Formula; Symmetry; Method; Result
Ti₂Rh₅Au; Pbam, No. 55; r²SCAN; avg. Im ε_inter for λ from 800 to 2500 nm 41
Y2Cu2SnSi; P-6m2; r²SCAN; "reflectance trough wavelength 440 nm; reflectance at the dip 31 %"